Simulation summary

Task: estimate the HSE06 result for the MnP-type iridium monosilicide(010) surface (#62) (8.1 Å slab) (remark: doubtful: it includes the strain energy of another functional's geometry).
Answer: surface energy 2.15 J/m²

Task: estimate the PBEsol result for substitutional silicon on the germanium site in tetragonal Br5ClCs2Ge (#107) (1 of 4 replaced).
Answer: calculated widest gap near the Fermi level 1.723 eV and calculated gap between filled and empty levels 0.939 eV